According to r²SCAN, Cs₂VI₃F (space group Immm, No. 71) (+3% axial strain in the [010] direction) has a largest local magnetic moment (spin contribution) of 2.452 μB, a strain energy of 3.639 meV per atom and an applied uniaxial stress (σ > 0 for tension) of 1.008 GPa. According to TASK, KGdTe₂ (space group R-3m, No. 166) (+1.6% axial strain in the [0001] direction) has a largest local magnetic moment (spin contribution) of 6.785 μB. At the r²SCAN+rVV10 level, Cs2KCuF6 (space group Fm-3m) (-1.6% biaxial strain in the (111) plane) shows a largest local magnetic moment (spin contribution) of 1.231 μB, a strain energy of 1.971 meV per atom and a half-trace of the in-plane stress tensor (compression negative) of -1.161 GPa. According to DFT-LDA, Rb₂VF₄ (space group I4/mmm, No. 139) (ε_biax = +1% in the (001) plane, all other strains zero) has a largest local magnetic moment (spin contribution) of 2.589 μB. At the HSE level, Mg₄VO₅ (space group I4/m, No. 87) (remark: not the ground state) shows a largest local magnetic moment (spin contribution) of 2.376 μB. According to LDA (VWN), NaTbO2 (space group I41/amd) (-0.5% biaxial strain in the (001) plane) has a largest local magnetic moment (spin contribution) of 5.887 μB. At the revPBE0 level, Mn₃ZnS₂Te₂ (space group Pm, No. 6) shows a largest local magnetic moment (spin contribution) of 4.512 μB. According to r²SCAN, BeMn₃Te₄ (space group Cm, No. 8) has a largest local magnetic moment (spin contribution) of 4.442 μB. At the r²SCAN level, PbMoF₆ (space group R-3, No. 148) (remark: doubtful: it relaxed to a cell whose proportions differ from the given one's by over 8%) shows a largest local magnetic moment (spin contribution) of 1.277 μB. At the r²SCAN+rVV10 level, LiFeF4 (space group Cmmm) (+1.6% uniaxial strain along [100]) shows a largest local magnetic moment (spin contribution) of 4.120 μB, a strain energy of 1.456 meV per atom and an applied uniaxial stress (σ > 0 for tension) of 2.706 GPa. At the HSE level, SrMn₂Sb₂ (space group P-3m1, No. 164) (remark: not the ground state; doubtful: it relaxed to a cell whose proportions differ from the given one's by over 8%) shows a largest local magnetic moment (spin contribution) of 4.695 μB. At the r²SCAN+D3(BJ) level, RhO₂F₆ (space group P-1, No. 2) (at 2 GPa) shows a largest local magnetic moment (spin contribution) of 1.288 μB.